Calculated properties

According to r2SCAN ΔSCF on r2SCAN+rVV10 geometries, a C atom (in C3H7Cl2Si; bonded to 2 H and 2 C) of reacted Si(nPr)Cl3 (split into C3H7Cl2Si (on O) and Cl (on Si)) on dried amorphous SiO2, with strained, exposed Si and 1.4 free OH per nm² (coverage 0.69 per nm²) (remark: its lab check passed, but had no case like this; one small patch, and a learned potential made the glass; the surface is metastable, as it has a lower form; other products may be lower) has a core-level C 1s binding energy (from the vacuum level of the adsorbate-free surface, calibrated to one measured line) of 290.63 eV. According to r2SCAN-D4//ωB97X-D3(BJ), gaseous Pt(CO) (name: carbonylplatinum) (remark: not checked against measurements) has a vertical ionization energy of 9.43 eV, a vertical electron affinity of 1.21 eV, an adiabatic electron affinity of 1.28 eV and an anion vertical detachment energy of 1.28 eV. According to r2SCAN ΔSCF on r2SCAN+rVV10 geometries, a Ru atom (in C7H9Ru; bonded to 5 C, and to O and 4 Ru of the surface) of the adsorbed product of the step Ru(EtCp)2 → Ru(EtCp)* + EtCp* on Ru(0001) with one hcp-bound O atom per four top-layer Ru atoms (2×2 periodicity) (areal coverage of 0.99 per square nanometer) (remark: its lab check passed, but had no case like this; the product may have lower forms; less sure for a transition metal in a compound) has a core-level Ru 3d5/2 binding energy (from the Fermi level, calibrated to one measured line) of 279.97 eV, a core-level Ru 3d5/2 binding-energy shift (relative to the substrate's own line) of -0.02 eV, an initial-state part of the Ru 3d5/2 shift (relative to the substrate's own line) of -0.25 eV and a final-state (screening) part of the Ru 3d5/2 shift (relative to the substrate's own line) of 0.23 eV. According to r2SCAN+rVV10, an unsupported 5-cation-layer Hf0.5Zr0.5O2 (101) slab cleaved from the monoclinic P21/c phase (alternating Hf and Zr planes, bare surfaces) (remark: this method missed its lab check) has a change from the bulk in the spacing between cation layers 1 and 2 (counted from the face with the higher vacuum level) of -19.2 %, a change from the bulk in the spacing between cation layers 2 and 3 (counted from the face with the higher vacuum level) of 10.6 %, a change from the bulk in the spacing between cation layers 3 and 4 (counted from the face with the higher vacuum level) of 22.7 % and a change from the bulk in the spacing between cation layers 4 and 5 (counted from the face with the higher vacuum level) of -31.7 %. According to PBE0-D3(BJ)//ωB97X-D3(BJ), electron-impact ion-pair formation from gas-phase CuHF giving CuH⁺ and F⁻ (remark: not checked against measurements) has a thermochemical threshold energy at 0 K of 9.47 eV. According to r2SCAN+rVV10, the Cl_S defect in freestanding single-layer 2H-WS2 at −2% biaxial strain has a most stable charge with Fermi level in mid gap of 1 e. At the PBE0-D3(BJ)//ωB97X-D3(BJ) level, gaseous ZrCl(NH2)3 (name: triamidochlorozirconium) (remark: not checked against measurements; the ion is at best metastable; a dipole-bound anion wouldn't show in this basis) shows an adiabatic electron affinity of -0.16 eV. At the r2SCAN level, a Zn atom (neighbours O at 1.93, 1.96, 2.00 and 2.01 Å; nearest metal Zn at 2.79 Å; 2.26 Å from the defect) at an O vacancy (charge +2; the missing O was bonded to 1 In and 3 Zn; nearest metals Zn at 2.3 Å, Zn at 2.3 Å, Zn at 2.5 Å, In at 2.5 Å and Zn at 3.0 Å) in amorphous In-Zn-O with In:Zn = 1:1 (remark: not checked against measurements; a learned potential made the glass; without the cell's charged background, about 0.2 eV higher per unit of positive charge; with the core hole its sign may differ) shows an initial-state Zn 1s binding-energy shift (relative to its element's mean in the defect-free film) of 0.56 eV and an initial-state Zn 1s binding-energy shift (relative to the same atom without the defect) of 1.20 eV.